First-principles data

| compound | symmetry | expt. | method | result |
|---|---|---|---|---|
| lawrencite (FeCl2) | R-3m | a = 3.593, c = 17.6 Å (CdCl2 type, 298 K) | RPBE | length of lattice vector a 3.616 Å; c-axis lattice parameter 21.910 Å |
| CsCl-type AlCo | - | - | r2SCAN | spin contribution to the Co magnetic moment 0.59 μ_B |